Calculated properties

Hf2SnS4Se2 (space group P3m1), neutral Se-on-S antisite (site 4 of 4), 36-atom cell | r2SCAN+D3(BJ) | average outward relaxation of the first-neighbor shell around the defect 0.030 Å | greatest distance moved by any host atom 0.036 Å